Computed values

Crystal  Symmetry  Case  Method  Remark  Result
alpha-quartz silicon dioxide  No. 154  substitutional aluminum on the silicon site next to interstitial sodium, charge 0, C1 symmetry, atom: the defect's Al, with 4 O as neighbours  PBEsol at r²SCAN's lattice  -  single-atom (Einstein) wavenumber (stiffest axis, with all other atoms held) 611 cm-1
Ru(0001), with a quarter layer of O in hcp hollows (2×2)  -  reaction Ru(EtCp)2 → C14H17Ru* + H* (by C-H scission, on the surface's metal atoms; Ru(EtCp)2 = bis(ethylcyclopentadienyl)ruthenium), 1.01 nm² cell  RPBE//r²SCAN+rVV10  r2SCAN+rVV10 missed its lab check on barriers; crowded by its periodic images  activation barrier (from the adsorbed state) 0.56 eV
amorphous InGaZnO_x (In/Ga/Zn molar ratio 1/3/2)  -  O atom (of a hydroxyl; neighbours Zn at 1.94 Å (which has 4 O), Zn at 1.98 Å (4 O), Zn at 2.16 Å (4 O); H at 0.998 Å; 1.0 Å from the defect) at interstitial H (charge +1; as a hydroxyl; nearest metals Zn at 2.2 Å, Zn at 2.4 Å, Ga at 2.4 Å, Zn at 2.5 Å and Zn at 2.5 Å), broadened by 1 eV, energy scale aligned to the experimental peak of ZnO  r²SCAN with half a core hole  not checked against measurements; a learned potential made the glass  peak cross-section of the O K-edge absorption (1st of 2 peaks) 1.05 Mb; peak cross-section of the O K-edge absorption (2nd of 2 peaks) 1.21 Mb
CHF3 on an unpassivated Ge(100) wafer surface, p(2×2) with buckled dimers  -  molecular adsorption, coverage 0.78 nm⁻²  r²SCAN+rVV10  this method missed its lab check  adsorption energy (negative if bound) -0.27 eV
amorphous indium-zinc oxide (1:1 In:Zn)  -  36 In atoms, melt-quench model no. 4, without defects  r2SCAN meta-GGA  such values missed their lab check, which had only other elements; a learned potential made the glass  mean size of the quadrupole coupling C_Q of ¹¹⁵In (over all) 202 MHz; mean size of the quadrupole coupling C_Q of ¹¹⁵In (over the 13 bonded to 5 O) 238 MHz; mean size of the quadrupole coupling C_Q of ¹¹⁵In (over the 23 bonded to 6 O) 182 MHz
monoclinic HfO2  P21/c  Al on Hf's site next to N on O's site, charge +1, spin 1/2, on the O site with 3 Hf at a mean 2.08 Å, about C1 symmetry  r²SCAN on HSE06 geometries  this charge is never the stable one  net spin on all the Al atoms 0.00 electrons; net spin on all the Hf atoms 0.00 electrons; net spin on all the N atoms 0.74 electrons; net spin on all the O atoms 0.26 electrons
wurtzite AlN doped with 8.33% Gd on the cation sites  -  uniform switching path through layered-hexagonal, (0001) film, ε_biax = 0%, one quasirandom Al44Gd4N48 cell  r2SCAN meta-GGA  not checked against measurements  switching barrier 428.2 meV per formula unit; energy of the reversed state relative to the start, with the dopants left in place 0.8 meV per formula unit
t-HfO2:Eu (P42/nmc) with 6.25% Eu on the cation sublattice and 1.56% charge-compensating V_O on the O sublattice  -  zero external stress, random alloy modelled by one Hf30Eu2O63 SQS  HSE06 hybrid DFT  not checked against measurements; the tetragonal cell is distorted, and is tetragonal only on average; the cell is held, and may deform if free  mean optical permittivity 4.39
gaseous YCl(NHMe)  -  name: chloro(methylamido)yttrium  ωB97M-V//ωB97X-D3(BJ)  not checked against measurements  adiabatic electron affinity 1.10 eV
clean anatase TiO2(101) surface  -  ordered monolayer of the thiol C2H6S (R-SH → RS* + H*, R = ethyl, H* on a surface anion), 3.45 × 10¹⁴ molecules/cm², 2 per cell  optB88-vdW on rev-vdW-DF2 geometries  not checked against measurements; protons moved, so the layer isn't quite the equation's product  reaction energy per molecule (from the uncoated surface and the gas, negative if favourable) -1.05 eV
3R-molybdenum disulphide  -  substitutional magnesium on the molybdenum site  DD-RSH-CAM  a charge may not be stable  lowest stable charge -3 e
amorphous InGaZnO_x (In/Ga/Zn molar ratio 4/1/1)  -  O atom (bonded to 3 In and 1 Ga; 2.73 Å from the defect) at interstitial H (charge -1; as H on metal; nearest metals Zn at 1.6 Å, In at 1.8 Å, In at 3.0 Å, Ga at 3.2 Å and In at 3.2 Å)  r2SCAN meta-GGA  not checked against measurements; a learned potential made the glass; usually not the lowest form at this charge; without the cell's charged background, about 0.2 eV higher per unit of positive charge; with the core hole its sign may differ  initial-state O 1s binding-energy shift (relative to its element's mean in the defect-free film) 0.38 eV; initial-state O 1s binding-energy shift (relative to the same atom without the defect) -0.26 eV
isolated Ni⁰–I⁰ atom pair  -  lowest-energy electronic solution found, vs. two non-interacting atoms  scalar-relativistic PBE0  not checked against measurements  interaction energy (0.3 Å apart) 9096.3 eV; interaction energy (0.35 Å apart) 6113.4 eV; interaction energy (0.4 Å apart) 4289.9 eV; interaction energy (0.45 Å apart) 3058.6 eV; interaction energy (0.5 Å apart) 2177.3 eV; interaction energy (0.6 Å apart) 1173.9 eV
GeO2/Ge(001) interface with a nearby oxygen vacancy  -  3.5 Å deep in the a-GeO2 layer measured from interface 2, bonded to 2 Ge  HSE06 hybrid DFT  one site in one model; one charge is only metastable; this method missed its lab check; includes rebonding  mass-weighted displacement ΔQ between the charge states (+2/+1) 13.7 amu^½ Å
t-HfO2:Y (P42/nmc) with 6.25% Y on the cation sublattice and 1.56% charge-compensating V_O on the O sublattice  -  epitaxially strained to the (111) plane of the polar phase at -2% biaxial strain, in its own lowest-energy orientation, single Hf30Y2O63 SQS  r²SCAN+rVV10  this method missed its lab check; the tetragonal cell is distorted, and is tetragonal only on average  mean static permittivity (at fixed strain) 30.4; static permittivity normal to the film (at fixed strain, with its fourfold axis at about 55° to the film's normal) 28.4; lowest principal static permittivity (at fixed strain) 18.9; middle principal static permittivity (at fixed strain) 32.2; highest principal static permittivity (at fixed strain) 40.2
Zn/Si co-substituted wurtzite GaN with cation-site fractions of 8.33% Zn and 8.33% Si  -  (0001) layer biaxially strained by 0%, one quasi-random Ga40Zn4Si4N48 structure, one polar domain  r²SCAN+rVV10  this method missed its lab check  piezoelectric constant d33,f of a clamped film (along its normal) 1.88 pm/V
CH3OH(ads) → CH2OH(ads) + H(ads) on Si-terminated TaSi2(10-12)  -  -  rev-vdW-DF2  not checked against measurements  reaction energy (each species adsorbed separately) -0.32 eV
aqueous conversion of [Cu(C4H5O6)(H2O)5]⁺ (octahedral, doublet, ligand bound by 1 carboxyl O, protonated at alcohol O ×2 and carboxyl O) to [Cu(C4H5O6)(H2O)3]⁺ (octahedral, doublet, ligand bound by 1 alcohol OH and 2 carboxyl O, protonated at alcohol O, carboxyl O and coordinated alcohol O)  -  balanced by liquid water; ligand, in any protonation state: L-tartrate  LC-ωPBE-D3(BJ)/SMD//B3LYP-D4 with no outer waters  not checked against measurements  standard Gibbs energy change at 25 °C -11.8 kJ/mol
4H-silicon carbide  -  interstitial titanium, spin-polarized, total moment 3 μB at charge state +1 and 2 μB at charge state 0  DD-r²SCAN  the spin is unsure; such values missed their lab check  relaxation energy (charge +1, from the geometry of charge 0) 0.30 eV; Huang Rhys factor (charge +1, from the geometry of charge 0) 4.7; effective phonon energy (charge +1, along the +1/0 configuration coordinate) 54 meV; relaxation energy (charge 0, from the geometry of charge +1) 0.27 eV; Huang Rhys factor (charge 0, from the geometry of charge +1) 4.2; effective phonon energy (charge 0, along the +1/0 configuration coordinate) 52 meV
gas-phase dissociation Rh(C5Me5)(CO)2⁻ → Rh(CO)2 + C5Me5⁻  -  -  ωB97M-V//ωB97X-D3(BJ)  not checked against measurements  dissociation energy at 0 K 2.67 eV
amorphous InGaZnO_x (In/Ga/Zn molar ratio 5/1/3)  -  O atom (bonded to 2 In and 2 Zn at 1.98 to 2.25 Å), melt-quench model no. 2, without defects  HSE06 on r²SCAN geometries  such values missed their lab check; a learned potential made the glass; the sign means little, as η is near 1  quadrupole coupling C_Q of ¹⁷O -2.61 MHz
cyclo[C(CH2CH3)(SiI)CHCHCHCH]* on Ru/Si-terminated CsCl-type RuSi(110)  -  -  r²SCAN+rVV10//rev-vdW-DF2  the same calculation in rev-vdW-DF2 missed its lab check  formation energy (against CH4(g), SiH4(g), HI(g) and H2(g)) 5.19 eV
gaseous MoO(NEt2)  -  name: (diethylamido)oxomolybdenum  ωB97M-V//ωB97X-D3(BJ)  not checked against measurements  adiabatic electron affinity 0.85 eV
gas-phase dissociative electron attachment e⁻ + SiH2(SiMe3) → SiH2 + SiMe3⁻  -  -  PBE0-D3(BJ)//ωB97X-D3(BJ)  not checked against measurements  thermochemical threshold energy at 0 K 2.00 eV